First-principles data

Formula & Symmetry & Case & Method & Remark & Result \\
\hline
Li4BaBi2 & R-3m & (10-10)-oriented surface, 7.0-Å-thick slab & r2SCAN & doubtful: the cells may differ in a second way, such as a distortion that only some of them made, so their differences needn't come from the stated change & z_max − z_min of the slab's atomic positions 7.017 Å \\
AgBi2S3F & P21/m & (010)-oriented surface, 7.9-Å-thick slab & r2SCAN & - & electron affinity (EA) 4.0 eV \\
GaAlS2Se & Cm & - & r2SCAN & - & computed Eg 2.4 eV \\
Ir6Zn5Ge & Cmmm & neutral antisite Ge on the Zn sublattice (site 3 of 3), 36 atoms per supercell & PBEsol & - & density of states within about 0.4 eV of the Fermi energy 0.356 states/eV per atom \\
Mn2IrSi & F-43m & - & LDA & - & magnetic moment 0.7 μB/atom \\
YSeO3F & P21/c & (001) surface, 10.6 Å film & PBEsol & - & electron affinity (EA) 3.4 eV \\
Sr3RuC4 & C2/m & (010) surface, 3.7 Å film & PBEsol & - & valence band maximum below the vacuum level 2.0 eV \\
Y3Ir7B2 & C2/m & neutral B vacancy defect, relative to the pure elements, supercell of 36 atoms & r2SCAN & - & defect formation enthalpy ΔHf 1.6 eV \\